Computed values

[DFT (r2SCAN)] amorphous In-Ga oxide (In:Ga = 3:1), 9 non-hydroxyl O atoms (those within 4 Å of the defect) at interstitial H (charge -1; as a hydroxyl; nearest metals In at 2.5 Å, Ga at 2.7 Å, In at 2.8 Å, In at 2.8 Å and In at 3.1 Å) (remark: not checked against measurements; a learned potential made the glass; metals trap two of the electrons, and in HSE06 such forms are almost never as stable as charge +1; without the cell's charged background, about 0.2 eV higher per unit of positive charge): initial-state contribution to the mean oxygen 1s binding-energy shift from the same atoms in the absence of the defect = -0.01 eV